{"formula": "Ru2P2SeS", "sg": "P-1", "case": "P-1 order with 64% unlike pairs", "xc": "OFR2", "remark": "doubtful: it includes the strain energy of another functional's geometry", "relative energy vs. the P-1 ordering with 36% heteroatomic pairs [meV per atom]": 2.543}